Calculated properties

r2SCAN+U predicts that Co2Pd2O7 (Fd-3m) has a mean Bader basin volume (Co) of 8.9 Å³, a mean Bader basin volume (Pd) of 11.0 Å³ and a mean Bader basin volume (O) of 10.2 Å³.

r2SCAN+rVV10 gives AgSbTeSe (Cm) a mean Bader basin volume (Ag) of 22.0 Å³, a mean Bader basin volume (Sb) of 25.0 Å³, a mean Bader basin volume (Te) of 32.7 Å³ and a mean Bader basin volume (Se) of 29.5 Å³.

r2SCAN gives YbZrSi<sub>2</sub>O<sub>7</sub> (C2, no. 5) a mean Bader basin volume (Yb) of 14.8 Å³, a mean Bader basin volume (Zr) of 10.7 Å³, a mean Bader basin volume (Si) of 2.8 Å³ and a mean Bader basin volume (O) of 15.2 Å³.

r2SCAN predicts that Zr<sub>4</sub>Cu<sub>3</sub>As<sub>8</sub> (P-4m2, no. 115) has a mean Bader basin volume (Zr) of 14.0 Å³, a mean Bader basin volume (Cu) of 13.1 Å³ and a mean Bader basin volume (As) of 21.3 Å³.

r2SCAN+rVV10 gives Ca<sub>2</sub>PbSe<sub>3</sub> (Immm, no. 71) a mean Bader basin volume (Ca) of 14.1 Å³, a mean Bader basin volume (Pb) of 24.8 Å³ and a mean Bader basin volume (Se) of 36.4 Å³.

r2SCAN+rVV10 predicts that Y<sub>2</sub>BC (C2/m, no. 12) has a mean Bader basin volume (Y) of 20.9 Å³, a mean Bader basin volume (B) of 14.1 Å³ and a mean Bader basin volume (C) of 18.2 Å³.

r2SCAN gives BaOsTeO6 (P312) a mean Bader basin volume (Ba) of 26.1 Å³, a mean Bader basin volume (Os) of 12.1 Å³, a mean Bader basin volume (Te) of 9.6 Å³ and a mean Bader basin volume (O) of 15.4 Å³.

r2SCAN gives YPd<sub>4</sub>Sn (Pbam, no. 55) a mean Bader basin volume (Y) of 15.3 Å³, a mean Bader basin volume (Pd) of 19.2 Å³ and a mean Bader basin volume (Sn) of 18.5 Å³.